Calculated properties

Within r²SCAN, TaCo₃ [P6₃/mmc, no. 194] is found to have a density of states N(E) averaged over approximately E_F ± 0.2 eV of 0.802 states/eV per atom.

An isolated sheet of TiMoReS₆ [Cm, no. 8] (1L) was studied in HSEsol, where its density of states N(E) averaged over approximately E_F ± 0.2 eV equals 0.109 states/eV per atom.

a (110)-oriented Ag₄Cu surface [P4/mmm, no. 123] (6.1 Å thick layer) was studied in r2SCAN+D3(BJ), where its density of states N(E) averaged over approximately E_F ± 0.2 eV equals 0.287 states/eV per atom.

Within PBEsol, MgPtAs [F4̄3m, no. 216] is found to have a density of states N(E) averaged over approximately E_F ± 0.2 eV of 0.426 states/eV per atom and a mean Fermi speed of 7.108 10⁵ m/s.

a (010)-oriented HfTa₂MoC₄ surface [C2/m, no. 12] (6.3 Å thick layer) was studied in r²SCAN, where its density of states N(E) averaged over approximately E_F ± 0.2 eV equals 0.362 states/eV per atom.

Within r²SCAN, a (110)-oriented MoRh₃Zn₂ surface [P4/mmm, no. 123] (6.0 Å thick layer) is found to have a density of states N(E) averaged over approximately E_F ± 0.2 eV of 0.796 states/eV per atom.

Within HSE06, a (110)-oriented manganese aluminum surface [Pm3̄m, no. 221] (6.2 Å thick layer) is found to have a density of states N(E) averaged over approximately E_F ± 0.2 eV of 0.329 states/eV per atom, a spin polarisation in the vicinity of the Fermi level of -41.21 % and a maximum local spin moment of 4.106 μB.

a (010)-oriented WInO₄ surface [Cmmm, no. 65] (10.5 Å thick layer) was studied in r²SCAN, where its density of states N(E) averaged over approximately E_F ± 0.2 eV equals 0.580 states/eV per atom.

Within PBEsol, a (100)-oriented Hf₂CuGe₂ surface [C2/m, no. 12] (8.9 Å thick layer) is found to have a density of states N(E) averaged over approximately E_F ± 0.2 eV of 0.586 states/eV per atom.

The (11-20) surface of Hf2PdP2 [P63/mmc] (7.8 Å film) was studied in HSE06, where its density of states N(E) averaged over approximately E_F ± 0.2 eV equals 0.277 states/eV per atom.

Within r2SCAN+SOC, a (112̄0)-oriented BaPdAs surface [P6̄m2, no. 187] (10.8 Å thick layer) is found to have a density of states N(E) averaged over approximately E_F ± 0.2 eV of 0.754 states/eV per atom.

Y₂Nb₂C₃ [C2/m, no. 12] was studied in WC, where its density of states N(E) averaged over approximately E_F ± 0.2 eV equals 0.511 states/eV per atom.

A (110) film of Ti5In4 (about 7 Å thick, with Pb for the outermost In) was studied in rev-vdW-DF2, where its density of states N(E) averaged over approximately E_F ± 0.2 eV equals 1.208 states/eV per atom.

Within PBEsol, a (010)-oriented Mg₂Au₃Ag₃ surface [Immm, no. 71] (9.6 Å thick layer) (remark: doubtful) is found to have a density of states N(E) averaged over approximately E_F ± 0.2 eV of 0.312 states/eV per atom.

a (101)-oriented Zr₂Ge surface [I4/mcm, no. 140] (4.2 Å thick layer) was studied in PBEsol, where its density of states N(E) averaged over approximately E_F ± 0.2 eV equals 1.172 states/eV per atom.

Within r²SCAN, a (101̄0)-oriented Ti₆ZnTe₂ surface [P6̄2m, no. 189] (6.1 Å thick layer) is found to have a density of states N(E) averaged over approximately E_F ± 0.2 eV of 1.567 states/eV per atom.

The (110) surface of TaNbW2 [Fm-3m] (6.8 Å film) was studied in HISS, where its density of states N(E) averaged over approximately E_F ± 0.2 eV equals 0.728 states/eV per atom.

Within PBEsol, a (100)-oriented Pt₃Cu₄ surface [I4/mmm, no. 139] (6.8 Å thick layer) is found to have a density of states N(E) averaged over approximately E_F ± 0.2 eV of 0.670 states/eV per atom.

A (010) film of V3WRu2 (about 13 Å thick ({110} on the underlying cubic axes), with Co for the outermost Ru) was studied in PBEsol, where its density of states N(E) averaged over approximately E_F ± 0.2 eV equals 0.754 states/eV per atom.

A film with its surfaces parallel to the (0001) planes of YbAl₂Ge₂ (ca. 14 Å thick, outermost aluminum exchanged for cadmium) was studied in PBEsol (remark: doubtful), where its density of states N(E) averaged over approximately E_F ± 0.2 eV equals 1.200 states/eV per atom.

Within PBEsol, a film with its surfaces parallel to the (001) planes of indium(I) selenide (ca. 9 Å thick, outermost indium exchanged for thallium) is found to have a density of states N(E) averaged over approximately E_F ± 0.2 eV of 0.223 states/eV per atom.

Within PBEsol, Sc₃AuGa₂ [P4/mmm, no. 123] (remark: doubtful) is found to have a density of states N(E) averaged over approximately E_F ± 0.2 eV of 0.802 states/eV per atom.

Within OFR2, a (110)-oriented ZrCoNiZn surface [F4̄3m, no. 216] (8.5 Å thick layer) is found to have a density of states N(E) averaged over approximately E_F ± 0.2 eV of 0.707 states/eV per atom.

Within r²SCAN, a (100)-oriented In₃Al₂P₅ surface [C2/m, no. 12] (16.2 Å thick layer) (remark: doubtful) is found to have a density of states N(E) averaged over approximately E_F ± 0.2 eV of 0.243 states/eV per atom.